{"compound": "AlN", "space_group": "P6_3mc, no. 186", "system": "ordered Be-for-Al substitution (1 per 8 Al sites), wurtzite, charge-neutral Al7BeN8 supercell, space group P3m1, uniaxial tension along [0001], other stress components relaxed", "method": "DFT (r2SCAN)", "remark": "the cell distorts with no load, and only one orientation of that was followed", "length of the most stretched Al–N bond at 0% tensile strain [angstrom]": 1.885, "length of the most stretched Al–N bond at 1% tensile strain [angstrom]": 1.893, "length of the most stretched Al–N bond at 2.5% tensile strain [angstrom]": 1.906, "length of the most stretched Al–N bond at 5% tensile strain [angstrom]": 1.934, "length of the most stretched Al–N bond at 7.5% tensile strain [angstrom]": 1.970, "length of the most stretched Al–N bond at 10% tensile strain [angstrom]": 2.013}